Simulation summary

According to MACE-MPA-0 (machine-learned potential), tetragonal magnesium copper oxide (MgCuO2) [P4/mmm, #123] has a mixing energy relative to MgO and CuO in the Fm-3m structure of -33.57 meV per atom.

At the optB88-vdW level, a (010)-oriented surface of monoclinic cadmium mercury telluride (Cd2HgTe3) [Cc, #9] (t_film = 6.9 Å) shows a CBM depth below vacuum of 4.07 eV.